r2SCAN gives CrRh4CuGa2 in P4/mmm (at 2.5 GPa) a volumetric strain of -1.134 %. r2SCAN predicts that defect chalcopyrite In2CdTe4 (at 2 GPa) has a volumetric strain of -6.404 %. r2SCAN+rVV10 predicts that rhombohedral Ge2MnSe4 in R-3m (at 1 GPa) has a volumetric strain of -2.416 %. r2SCAN predicts that tetragonal ZnSiN2 in I-42d (at 4.5 GPa) has a volumetric strain of -1.942 %. r2SCAN gives rhombohedral Sc2S3 in R-3 (at 2 GPa) a volumetric strain of -2.811 %. r2SCAN gives rhombohedral Sn6AuNi5 in R-3 (at 8 GPa) a volumetric strain of -5.632 %. r2SCAN gives tetragonal CuNiIr in I4mm (at 5 GPa) a volumetric strain of -2.026 %. r2SCAN gives rhombohedral Sn6Cu3NiCo2 in R-3 (at 4 GPa) a volumetric strain of -3.309 %. r2SCAN predicts that tetragonal Ga2AgZr in P4/mmm (at 4.5 GPa) has a volumetric strain of -3.592 %. HSE06 gives trigonal Al3NP2 in P3m1 (at 5 GPa) a volumetric strain of -4.203 %. PBEsol predicts that hexagonal AuPdBa2P2 in P-6m2 (at 2 GPa) has a volumetric strain of -2.640 %. r2SCAN predicts that calcite-type CdCO3 (at 4.5 GPa) has a volumetric strain of -4.051 %. PBEsol predicts that Ba3Ti2S7 in I4/mmm (at 1 GPa) has a volumetric strain of -1.419 %. r2SCAN predicts that tetragonal GaHf2Sb3 in P-4m2 (at 6 GPa) has a volumetric strain of -5.207 %. HSE06+D3 gives hexagonal BI3 in P63/m (at 8 GPa) a volumetric strain of -38.13 %. r2SCAN+D3(BJ) predicts that trigonal Pt2TaSSe5 in P3m1 (at 1 GPa) has a volumetric strain of -2.849 %. r2SCAN predicts that Al4N3P in P3m1 (at 9 GPa) has a volumetric strain of -5.032 %. r2SCAN+D3(BJ) predicts that hexagonal Al3InSe4 in P63mc (at 1.5 GPa) has a volumetric strain of -4.497 %. r2SCAN predicts that chalcopyrite GaCuSe2 in I-42d (at 1 GPa) has a volumetric strain of -1.360 %. PBEsol predicts that tetragonal LiKSe in P4/nmm (at 4.5 GPa) has a volumetric strain of -12.04 %. r2SCAN gives tetragonal CoTiSi in P4/nmm (at 5 GPa) a volumetric strain of -2.559 %. r2SCAN gives tetragonal AgRhMg4 in P4/mmm (at 4.5 GPa) a volumetric strain of -5.864 %. r2SCAN predicts that hexagonal MgCN2 in P63/mmc (at 1.5 GPa) has a volumetric strain of -1.464 %. r2SCAN gives trigonal Al2BPAs2 in P3m1 (at 3 GPa) a volumetric strain of -3.158 %.